First-principles data

Task: estimate the r2SCAN-L result for Al$_2$Cu$_2$Hg$_4$Se$_7$Te (Pm, #6) (remark: doubtful: it includes the strain energy of another functional's geometry).
Answer: energy of mixing from CuHg2AlTe4 and CuHg2AlSe4 in the Pmn21 structure 7.322 meV/atom

Q: What does r2SCAN-L give for AlCuHg$_2$SeTe$_3$ (Pc, #7) (remark: doubtful: it includes the strain energy of another functional's geometry)?
A: The energy of mixing from CuHg2AlTe4 and CuHg2AlSe4 in the Pmn21 structure is 11.47 meV/atom.